r²SCAN gives FeC2N4H2 (Pnnm) a maximum atomic magnetic moment μ_max of 3.36 μ_B and a magnetization of 0.00 T.

r²SCAN predicts that BeGeMn (P4/nmm) has a total magnetic moment per atom of 0.00 μB/atom.

GGA-PBE predicts that OsSe2 (Pa-3) has an elastic shear modulus of 106 GPa and a Young's modulus of 261 GPa.

r²SCAN predicts that BiF6KTl2 (Fm-3m) has a formation energy per atom of -2.32 eV per atom.

r²SCAN gives CuLiSn2Y2 (P3m1) a total magnetic moment per atom of 0.00 μB/atom.

HSE predicts that ClFeO (Pca2_1) has a theoretical E_g (direct) of 3.41 eV.

r2SCAN+rVV10 gives CoGeMg (P4/nmm) a cell volume per atom of 15.0 Å³ per atom.

HSE gives CsF2LuO (P6_3/mmc) (spin polarisation off) a formation energy per atom of -3.32 eV per atom.

r²SCAN predicts that CuGa2Pt5 (I4/mmm) has a total magnetic moment per atom of 0.00 μB/atom.

HSE06+D3 gives Cl2Pd (C2/c) a formation energy per atom of -0.65 eV per atom. Experimentally, Cl2Pd (Pnnm) has a formation enthalpy of -189.9 kJ/mol (298 K).

r2SCAN+rVV10 gives S3Zr (P2_1/m) a volumetric mass density of 3.72 g cm⁻³, a signed distance to the hull of all other phases (positive above) of -92 meV atom⁻¹ and a cohesive energy per atom of 5.24 eV per atom. In the lab, S3Zr (P21/m) shows a density of 3.66 g/cm³ (monoclinic, 298 K).

r²SCAN gives CCsO4Pb (P1) a signed distance to the hull of all other phases (positive above) of 55 meV atom⁻¹.

r²SCAN gives Ga4NiPt2 (P4/mmm) a volumetric mass density of 11.60 g cm⁻³, a cohesive energy per atom of 4.36 eV per atom and an electronic DOS g(E_F) of 0.467 per eV per atom.

r²SCAN predicts that B4FeGd (Cmmm) has a maximum atomic magnetic moment μ_max of 6.96 μ_B, a magnetization of 1.08 T, an absolute value of the spin polarization at E_F of 11 % and an energy gain of the FM state over the most stable alternative spin configuration of -28 meV per magnetic atom.

r2SCAN+rVV10 gives As2Au3K3 (R-3m) an elastic shear modulus of 11.9 GPa and a Young's modulus of 31.4 GPa.

r2SCAN+D4 gives Au6SeS2 (P42/nnm) a cell volume per atom of 25.4 Å³ per atom.